{"formula": "HfO2", "sg": "Pca21", "case": "O-site N, C1-symmetric defect at the 3-fold O site, q = +3", "xc": "r²SCAN", "interatomic distance d_N–O from the defect N, averaged over 2 adjacent O atoms [Å]": 1.456, "total magnetic moment (spin contribution) [Bohr magnetons]": 0}